Computed values

| Formula | Symmetry | System | Theory | Remark | Result |
|---|---|---|---|---|---|
| tantalum nitride (TaN) | P6₃mc | - | rSCAN | doubtful | mean Fermi velocity ⟨v_F⟩ 2.679 10⁵ m/s |
| ordered Cd₀.₅Hg₀.₅Te | P6̄m2 | - | revTPSS | - | mean Fermi velocity ⟨v_F⟩ 2.772 10⁵ m/s |
| NiBN2 | P-6m2 | - | rev-vdW-DF2 | doubtful | mean Fermi velocity ⟨v_F⟩ 3.548 10⁵ m/s |
| ordered Zr₀.₅Hf₀.₅Si | Pmmm | lattice fixed to that of ZrTiSi₂ | LAK | - | mean Fermi velocity ⟨v_F⟩ 6.182 10⁵ m/s |
| L11 NiCu | R-3m | - | PBEsol | - | mean Fermi velocity ⟨v_F⟩ 3.532 10⁵ m/s; maximum spin magnetic moment on a single atom 0.094 Bohr magnetons |
| AuSiAs | F4̄3m | - | PBEsol | doubtful | mean Fermi velocity ⟨v_F⟩ 5.643 10⁵ m/s |
| Ga₂NSb | R3m | - | r²SCAN | doubtful | mean Fermi velocity ⟨v_F⟩ 5.519 10⁵ m/s |
| CoPtSi2 | P4mm | - | LDA | - | mean Fermi velocity ⟨v_F⟩ 3.613 10⁵ m/s |